## amorphous InGaZnO4, In atom (with a share of the trapped electrons; neighbours O at 2.07, 2.19, 2.33 and 2.43 Å; nearest metal In at 2.92 Å; 2.65 Å from the defect) at interstitial H (charge -1; as a hydroxyl; nearest metals Zn at 2.4 Å, Ga at 2.6 Å, In at 2.6 Å, In at 2.9 Å and Zn at 3.2 Å)
r²SCAN ΔSCF results
remark: not checked against measurements; a learned potential made the glass; it may ionize in a larger cell; metals trap two of the electrons, and in HSE06 such forms are almost never as stable as charge +1; includes a lasting rearrangement of the glass; without the cell's charged background, about 0.2 eV higher per unit of positive charge
In 3d BE shift vs. mean In BE of the defect-free film: -0.59 eV